First-principles data

* Zr3CuAl3Si2 in P31m, No. 157, Zn_Al defect, substitution level 1/9: r2SCAN+SOC substitutional energy 0.40 eV
* In2AlAsSb2 in P3m1, neutral Al-on-Sb antisite (site 2 of 4), 36-atom cell, from the pure elements: PET-OMat-S (machine-learned potential) ΔE_f 1.37 eV
* TaCo2Cu in Fm-3m, No. 225, Nb_Ta defect, substitution level 1/8: PBEsol unit-cell parameter a 5.772 Å, mean dopant–neighbour distance over the 8 closest atoms 2.499 Å, atomic volume change ΔΩ/Ω_0 0.005 %
* Nb2VNi in Ama2, No. 40: PBEsol mean density of states in a window of roughly ±0.4 eV centred on E_F 1.234 states/eV per atom, arithmetic mean of the Voigt and Reuss shear moduli 85.92 GPa, Young's modulus (Voigt–Reuss–Hill average) 225.6 GPa, ω_max(Γ) of the simulation cell 299.1 cm-1, mixing enthalpy with respect to Pm-3n V3Ni and Pm-3n Nb3Ni 39.30 meV atom⁻¹, polycrystalline Poisson's ratio ν (Hill average) 0.313